(100) orthorhombic K2InCl5·H2O surface (Pnma, No. 62), outermost layer Cl, subsurface O
functional: DFT-r2SCAN
surface energy per unit area: 0.3 J m⁻²

(101) tetragonal AgCu2SbSe4 surface (I-42m, No. 121), outermost layer a half layer of Ag, subsurface Se
functional: DFT-r2SCAN
surface energy per unit area: 0.3 J m⁻²

(010) triclinic Sm(NH2SO3)3·2H2O surface (P-1, No. 2), outermost layer 3 H, subsurface NH2O
functional: r2SCAN+rVV10
surface energy per unit area: 0.3 J m⁻²

Dy2Au2In (P4/mbm), (201) surface, ending in Au over Dy
functional: DFT-r2SCAN
surface energy per unit area: 1.1 J m⁻²

Ba2TeF2 (I4/mmm), (103) surface, ending in F over Ba
functional: r2SCAN+rVV10
surface energy per unit area: 0.5 J m⁻²

Zr2N (P42/mnm), (001) surface, ending in Zr2N over Zr2N
functional: DFT-r2SCAN
surface energy per unit area: 2.4 J m⁻²

(0001) trigonal CaAl2Ge2 surface (P-3m1, No. 164), outermost layer Al, subsurface Ge
functional: DFT-r2SCAN
surface energy per unit area: 0.8 J m⁻²

wadsleyite (magnesium orthosilicate) (Imma, No. 74), (120) face, outermost layer 2 O (out of Mg4O8), subsurface Si, Mg4O6 (out of Mg4O8) and Si
functional: DFT-r2SCAN
surface energy per unit area: 1.7 J m⁻²

(001) orthorhombic perovskite yttrium indium oxide surface, outermost layer 2 O, subsurface O
functional: DFT-r2SCAN
surface energy per unit area: 1.5 J m⁻²

LiPdGaF6 (P-31c), (0001) surface, ending in half a plane of Pd over 3 F
functional: DFT-r2SCAN
surface energy per unit area: 0.8 J m⁻²

(001) orthorhombic SrPtAl2 surface (Cmcm, No. 63), outermost layer Al, subsurface SrPt
functional: DFT-r2SCAN
surface energy per unit area: 1.2 J m⁻²

(001) orthorhombic SrPd surface (Cmcm, No. 63), outermost layer SrPd, subsurface SrPd
functional: DFT-r2SCAN
surface energy per unit area: 0.8 J m⁻²

Nb2Se9 (P-1), (1-10) surface, ending in Se over Se and Se
functional: r2SCAN+rVV10
surface energy per unit area: 0.2 J m⁻²

(001) tetragonal SrMnGe surface (P4/nmm, No. 129), outermost layer Sr, subsurface Ge
functional: DFT-r2SCAN
surface energy per unit area: 0.4 J m⁻²

(31-2) monoclinic Mo3Al8 surface (C2/m, No. 12), outermost layer Mo3Al8, subsurface Mo3Al8
functional: DFT-r2SCAN
surface energy per unit area: 1.9 J m⁻²

(001) tetragonal Pt5SnSi surface (P4/mmm, No. 123), outermost layer a half layer of PtSn, subsurface 2 Pt
functional: DFT-r2SCAN
surface energy per unit area: 1.7 J m⁻²

(001) orthorhombic calcium metaplumbate surface (Pnma, No. 62), outermost layer 2 O, subsurface O
functional: DFT-r2SCAN
surface energy per unit area: 1.1 J m⁻²

(0001) glaserite-type K3YV2O8 surface, outermost layer a half layer of K, subsurface O
functional: DFT-r2SCAN
surface energy per unit area: 0.4 J m⁻²

(010) monoclinic P2Se2O9 surface (Cc, No. 9), outermost layer O (out of SeO2), subsurface SeO (out of SeO2) and PO
functional: DFT-r2SCAN
surface energy per unit area: 0.6 J m⁻²

FeB-type YCu (Pnma), (001) surface, ending in YCu over YCu
functional: DFT-r2SCAN
surface energy per unit area: 1.3 J m⁻²

(101) tetragonal AlV2O4 surface (I41/amd, No. 141), outermost layer a half layer of V, subsurface Al
functional: DFT-r2SCAN
surface energy per unit area: 2.2 J m⁻²

(0001) trigonal Zr3CN2 surface (P-3m1, No. 164), outermost layer a half layer of Zr, subsurface N
functional: DFT-r2SCAN
surface energy per unit area: 3.0 J m⁻²

Cs2PaF7 (C2/c), (001) surface, ending in F over F and Cs
functional: DFT-r2SCAN
surface energy per unit area: 0.2 J m⁻²

(100) cubic Ru2AlSn surface (Fm-3m, No. 225), outermost layer a half layer of AlSn, subsurface 2 Ru
functional: DFT-r2SCAN
surface energy per unit area: 2.5 J m⁻²

(210) monoclinic BaIn2As2 surface (P2/m, No. 10), outermost layer In, subsurface 2 In
functional: r2SCAN+rVV10
surface energy per unit area: 0.6 J m⁻²

Ru2MnAl (Fm-3m), (111) surface, ending in half a plane of Mn over Ru
functional: DFT-r2SCAN
surface energy per unit area: 3.0 J m⁻²

(001) monoclinic Ni2Te3O8 surface (C2/c, No. 15), outermost layer O, subsurface Te
functional: r2SCAN+U
surface energy per unit area: 0.5 J m⁻²

HfAs2 (Pnma), (100) surface, ending in As over As and Hf
functional: DFT-r2SCAN
surface energy per unit area: 1.3 J m⁻²

(011) orthorhombic MgRh6Al5 surface (Immm, No. 71), outermost layer a half layer of Mg, subsurface Rh
functional: DFT-r2SCAN
surface energy per unit area: 2.5 J m⁻²

(100) monoclinic Cs3AlO3 surface (P21/c, No. 14), outermost layer Cs, subsurface O
functional: DFT-r2SCAN
surface energy per unit area: 0.2 J m⁻²

Ni2CuAl3 (P4/mmm), (001) surface, ending in half a plane of Cu over Al
functional: DFT-r2SCAN
surface energy per unit area: 1.8 J m⁻²

(010) monoclinic calcium metatantalate surface (C2/m, No. 12), outermost layer CaTa2O6, subsurface CaTa2O6
functional: DFT-r2SCAN
surface energy per unit area: 1.1 J m⁻²